Calculated properties

AgBaIn5 in P4/mmm / r²SCAN / heat of formation -0.24 eV per atom